First-principles data

Ti3InN [Pm-3m], Sn substituting for Ti, 4.17% Sn / DFT-PBEsol / net spin moment of the cell 1.998 μB / largest spin moment on one atom 0.112 μB
tetragonal MgZn2Se3 [I-4m2], substitutional copper on the magnesium site, with 11.1% copper / DFT-r2SCAN / net spin moment of the cell 1 μB / largest spin moment on one atom 0.329 μB
trigonal In2Ga4N5As [P3], neutral gallium vacancy (4-fold site), calculated in a cell of 36 atoms / DFT-PBEsol (remark: doubtful: the moment doesn't fit the electron count, so bands are partly filled on this k-mesh) / net spin moment of the cell 2.884 μB / largest spin moment on one atom 0.451 μB
HfPt2S6 [R-3], Bi substituting for Hf, 1 in 4 / vdW-DF-cx (remark: doubtful: the moment doesn't fit the electron count, so bands are partly filled on this k-mesh) / net spin moment of the cell 0.673 μB / largest spin moment on one atom 0.052 μB
monoclinic TlAlI4 [P2_1/c], neutral copper interstitial defect, calculated in a cell of 24 atoms / DFT (LDA) (remark: doubtful) / net spin moment of the cell 0.310 μB / largest spin moment on one atom 0.033 μB
Y2MnSe4 [I41/amd], Fe substituting for Mn, 1 in 4 / DFT-PBEsol / net spin moment of the cell 19.08 μB / largest spin moment on one atom 4.262 μB
trigonal SrCoO6At [P312], neutral oxygen self-interstitial, calculated in a cell of 27 atoms / TASK / net spin moment of the cell 2 μB
GeSb2Te4 [R3m], Fe substituting for Ge, 1 in 4 / DFT-HSE06 (remark: doubtful) / net spin moment of the cell 3.999 μB / largest spin moment on one atom 3.483 μB